{"formula": "orthorhombic CaB2O4", "sg": "Cccm", "xc": "r²SCAN+D3(BJ)", "static dielectric constant": 7.5}